DFT results

WC run on LiScAuAl(110) surface in F-43m, cubic, slab thickness = 4.5 Å finished: ionization potential (IP) = 3.48 eV
MACE-MPA-0 (machine-learned potential) run on Mn2ZnC in R3m, rhombohedral finished: compression modulus = 116 GPa
HSE06+D3 run on CaOBr in C2/m, monoclinic, 2D sheet, 2-layer slab finished: cleavage energy E_cl = 0.16 J/m^2
HSE06 run on Sr3GaO in Pm-3m, cubic finished: D(E) averaged from about 0.4 eV below to about 0.4 eV above E_F = 0.590 states/eV per atom, Hill shear modulus = 12.89 GPa, Hill-averaged Young's modulus = 35.08 GPa, elastic constant C11 = 44.33 GPa, elastic constant C12 = 40.84 GPa, elastic constant C44 = 35.04 GPa
HSE06 run on GaAl2N2As in P1, neutral Al vacancy (next to 1 N), 24-atom cell, from the pure elements (remark: doubtful: it includes the strain energy of another functional's geometry) finished: formation enthalpy = 2.43 eV
SevenNet-0 (machine-learned potential) run on ZrPd3Ge2 in Pmc21, orthorhombic, Na at the Zr position, substitution level 1/4 finished: energy of substitution = 1.56 eV
mTASK run on TiAlV2C4 in P-1, triclinic finished: D(E) averaged from about 0.4 eV below to about 0.4 eV above E_F = 0.286 states/eV per atom
r²SCAN run on LaAuGe(11-20) surface in P-6m2, hexagonal, slab thickness = 4.4 Å finished: D(E) averaged from about 0.2 eV below to about 0.2 eV above E_F = 0.842 states/eV per atom
HSE06 run on ScPtZn in Cmcm, neutral Pt interstitial, 36-atom cell finished: D(E) averaged from about 0.4 eV below to about 0.4 eV above E_F = 0.366 states/eV per atom
PBEsol run on NpTe(110) surface in Pm-3m, cubic, slab thickness = 13.1 Å finished: total magnetic moment per atom = 2.42 Bohr magnetons per atom
PBEsol run on PbSn2S3 in P-1, triclinic, neutral S vacancy defect (site 1 of 3), vs. pure elements, 36 atoms/cell finished: formation enthalpy = 1.86 eV
HSE06 run on Ba2Ir2BGe2(010) surface in C2/m, monoclinic, slab thickness = 4.3 Å (remark: doubtful: it includes the strain energy of another functional's geometry) finished: surface energy σ = 1.04 J/m^2